Computed values

crystal; symmetry; system; functional; remark; result; lab value
Ba4CoNbO8; Cmmm; -; r2SCAN+U; -; "Ba phonon band center 107 cm^-1; Co phonon band center 224 cm^-1; Nb phonon band center 254 cm^-1; O phonon band center 356 cm^-1"; -
NaAgO; I4/mmm, No. 139; -; r²SCAN; -; "dimensionless Fröhlich coupling strength for electrons 0.974; e⁻ polaron binding energy 45 meV; polaronic electron mass 0.71 m0; Frohlich coupling strength for holes 2.38; stabilisation energy of the hole polaron 113 meV; h⁺ polaron eff. mass 5.7 m0"; -
tetragonal MoB; -; -; r²SCAN; -; "Eliashberg coupling constant λ 0.40; proportion of the total e-ph coupling strength λ carried by the three lowest-lying branches 24 %; Tc 0.65 K; anisotropic superconducting transition temperature 0.74 K; McMillan Tc 0.74 K; Tc (Allen-Dynes) 0.75 K"; -
La2OSe2; Pnma; -; r2SCAN+rVV10; without LO-TO splitting; highest optical phonon frequency at Γ 449 cm^-1; -
Sr8PtSi2O14; C2; -; r²SCAN; -; "Ps 2.4 μC/cm2; upper limit of the energy barrier to polarisation reversal 1.4 meV atom⁻¹; upper bound on the polar well depth 1.4 meV atom⁻¹; upper bound on the ideal switching field 13.0 MV/cm; total-energy difference E(nonpolar reference) − E(polar) 1.4 meV atom⁻¹"; -
HfVSi2O7; C2, No. 5; evaluated at temperature T = 300 K; r2SCAN+U; -; "phonon thermal conductivity along the a axis 6.5 W m⁻¹ K⁻¹; phonon thermal conductivity along b 7.7 W m⁻¹ K⁻¹; lattice thermal conductivity along [001] 7.8 W m⁻¹ K⁻¹"; -
AgSi2BO6; C2/c, No. 15; evaluated at temperature T = 600 K; r²SCAN; -; "lattice thermal conductivity κL 2.7 W m⁻¹ K⁻¹; phonon thermal conductivity of the isotopically pure crystal 2.7 W m⁻¹ K⁻¹; lattice thermal conductivity κL for 100 nm grains 2.6 W m⁻¹ K⁻¹; phonon thermal diffusivity Dph 0.90 mm²/s; CV/V 2.97 MJ/(m³ K); anharmonic linewidth/frequency (heat-capacity-weighted, %) 6.6"; -
CuGeSiP3; Cm, No. 8; electrons in the conduction band; r2SCAN with spin–orbit coupling; The undoped crystal's own electrons and holes change the coefficient by 10 μV/K or more up to 10²⁰ per cm³ at 300 K, up to 10²⁰ at 600 K and up to 10²⁰ at 900 K, and the second set's often at heavier doping and lower temperature too. Those values hang on the overlap, and on giving electrons and holes the same relaxation time. r2SCAN can close a real gap. HSE06 gives these bands a gap of 0.37 eV; "thermopower at 300 K for a doping level of 1e+18 cm⁻³ -15 uV/K; thermopower at 300 K for a doping level of 1e+19 cm⁻³ -26 uV/K; thermopower at 300 K for a doping level of 1e+20 cm⁻³ -87 uV/K; thermopower at 300 K for a doping level of 1e+21 cm⁻³ -41 uV/K"; -
MgAl2; I41/amd; -; r²SCAN; -; "ωp 8.9 eV; root-mean-square Fermi velocity 1.19 ×10⁶ m/s; total density of states at EF (spin up + spin down) 0.38 per eV per atom; Eliashberg coupling constant λ 0.46; electron-phonon coupling parameter for transport 0.41; phonon energy at which the cumulative transport electron-phonon coupling reaches half its total 24 meV"; -
CsTbCdTe3; Cmcm, No. 63; -; r2SCAN+rVV10; without LO-TO splitting; highest optical phonon frequency at Γ 168 cm^-1; -
LiC3O3N3H3Cl; R3m; -; r2SCAN+rVV10; "has imaginary modes; without LO-TO splitting"; highest optical phonon frequency at Γ 3201 cm^-1; -
Sr2Ca2As2O; I4/mmm; -; r2SCAN+rVV10; -; "vibrational free energy at 50 K 32 meV atom⁻¹; vibrational free energy at 100 K 28 meV atom⁻¹; vibrational free energy at 200 K 9 meV atom⁻¹; vibrational free energy at 298 K -21 meV atom⁻¹; vibrational free energy at 600 K -155 meV atom⁻¹; vibrational free energy at 1000 K -391 meV atom⁻¹"; -
Sr2Bi2Se5; P-3m1, No. 164; -; r2SCAN and r2SCAN+rVV10; -; "optical dielectric constant 9.04; ionic contribution to the dielectric constant 21.6; optical refractive index 3.01; Δn 0.549; optical reflectivity at photon energies below Eg 0.251; high-frequency polarizability α∞ 46.4 Å³ per formula unit"; -
Ca6In2O; Fm-3m; -; r²SCAN; -; total magnetic moment per atom 0.20 μB per atom; -
In2S3; Cm, No. 8; -; r2SCAN+rVV10 and r2SCAN; -; "Frohlich coupling strength for holes 3.46; stabilisation energy of the hole polaron 77 meV; h⁺ polaron eff. mass 2.9 m0; average LO phonon energy 21 meV"; -
Hg3AsSe4Br; P63mc; -; r2SCAN+rVV10 and r2SCAN; -; "maximum squared thickness-shear coupling factor 0.4 %; highest e31,f under substrate clamping 0.06 C/m²; maximum harvesting FOM (e31,f)²/(ε_0ε_r) 0.03 GPa"; -
MgGe(SO4)3; R3c; -; r²SCAN; -; "dimensionless Fröhlich coupling strength for electrons 2.40; e⁻ polaron binding energy 175 meV; polaronic electron mass 0.74 m0; Frohlich coupling strength for holes 9.97; average LO phonon energy 70 meV"; -
ZnCoPdO4; Imma; -; r2SCAN+U; -; atomic volume 11.0 Å³/atom; -
AgNi2TeO6; P1; -; r2SCAN+U; without LO-TO splitting; highest optical phonon frequency at Γ 673 cm^-1; -
hydroxylborite (Mg3(BO3)(OH)3); -; p-type transport; HSE06 with spin–orbit coupling; The holes are so heavy that they may hop rather than move in bands, which the calculation assumes; "thermopower at 900 K for a doping level of 1e+18 cm⁻³ 922 uV/K; thermopower at 900 K for a doping level of 1e+19 cm⁻³ 724 uV/K; thermopower at 900 K for a doping level of 1e+20 cm⁻³ 525 uV/K; thermopower at 900 K for a doping level of 1e+21 cm⁻³ 325 uV/K"; -
BaAg2GeSe4; I222, No. 23; -; r2SCAN+rVV10; -; "energy above the hull (EAH) 0.0 meV atom⁻¹; energy of cohesion 3.77 eV per atom; ρ 5.84 g/cm3"; density = 5.687 g/cm³ (orthorhombic, calculated from X-ray cell)
W3MoTe6Se2; P-6m2; at 600 K; r2SCAN+rVV10; -; "phonon thermal conductivity along the a axis 15 W m⁻¹ K⁻¹; phonon thermal conductivity along b 15 W m⁻¹ K⁻¹; lattice thermal conductivity along [001] 0.55 W m⁻¹ K⁻¹"; -
ordered Cu3Ta0.5Nb0.5Te4; P-4m2, No. 115; -; r2SCAN+rVV10; -; specific heat cv at 298 K 0.228 J/g·K; -
trigonal Y2O2S; -; -; r²SCAN; -; max. polar LO freq. 570 cm^-1; -